DFT results

Task: estimate the DD-RSH-CAM result for a ruthenium interstitial defect (Ru$_\text{i}$) in Ga$_3$AlP$_4$ (space group #215) (atomically ordered alloy).
Answer: nearest-neighbor Ru-Al distance (charge state +2) 2.52 angstrom, nearest-neighbor Ru-Al distance (charge state +1) 2.49 angstrom, nearest-neighbor Ru-Al distance (charge state 0) 2.46 angstrom and nearest-neighbor Ru-P distance (charge state -2) 2.46 angstrom